## near-interface V_Si in a SiO₂/Si₀.₅Ge₀.₅(001) stack (Si₀.₅Ge₀.₅ strained to Si), 2.2 Å into the Si0.5Ge0.5 from interface 1, at a site bonded to 2 Ge + 2 Si
DFT-HSE06 results
remark: one site in one model; shallow levels aren't counted
most stable defect charge state with the Fermi energy at the valence-band maximum of Si₀.₅Ge₀.₅: 0.00 e
thermodynamically stable charge state at EF = E_CBM in Si₀.₅Ge₀.₅: -2 e

## Si dangling bond (backed by two Si and one Ge) with N in place of the Si near the interface of HfO2/SiO2 on Si0.5Ge0.5(001) strained to Si, 0.6 Å into the Si0.5Ge0.5 from interface 1, the upper (001) face of Si0.5Ge0.5 against SiO2
HISS results
remark: one site in one model; shallow levels aren't counted
most stable defect charge state with the Fermi energy at the valence-band maximum of Si₀.₅Ge₀.₅: 0.00 e
thermodynamically stable charge state at EF = E_CBM in Si₀.₅Ge₀.₅: -1 e